Calculated properties

- wurtzite aluminium nitride, nearest-neighbor C_{N}–Li_{Al} pair, in its lowest form at each charge: DD-r2SCAN (remark: not checked against measurements) relaxation volume (charge -2, Fermi level at the valence band top) 7.7 Å³, relaxation volume (charge -2, Fermi level at the conduction band bottom) -6.3 Å³, slope of the formation energy with tensile biaxial strain in the (001) plane (charge -2, Fermi level at the valence band top) -452 meV/%, slope of the formation energy with tensile strain under uniaxial stress along [100] (charge -2, Fermi level at the valence band top) -161 meV/%
- Zn-Ta co-doped wurtzite AlN with 8.33% Zn and 4.17% Ta on the cation sites, stress-free, one quasi-random Al42Zn4Ta2N48 cell: GGA-PBEsol (remark: the same calculation in r2SCAN+rVV10 missed its lab check) electromechanical coupling kt² 8.4 %
- isolated Rh atom on defective free-standing ML 1T-HfSe2 (one V_Se, upper Se sublayer), where it lands from below: r2SCAN+rVV10 Bader charge of Rh -0.68 e, shortest Rh-Se distance 2.44 Å, shortest Rh-Hf distance 2.62 Å
- a-In-Zn-O (cation ratio In:Zn = 1:1), H atom (neighbours Zn at 1.88 Å (which has 4 O), In at 1.90 Å (4 O), Zn at 1.93 Å (4 O); nearest O at 2.83 and 2.84 Å) at an O vacancy holding one H (charge +1; as H on metal; the missing O was bonded to 1 In and 3 Zn; nearest metals Zn at 1.9 Å, In at 1.9 Å, Zn at 2.1 Å, Zn at 2.6 Å and Zn at 3.3 Å): r²SCAN (remark: such values missed their lab check, which had only other elements; a learned potential made the glass) quadrupole coupling C_Q of ²H -0.035 MHz, field-gradient asymmetry η 0.83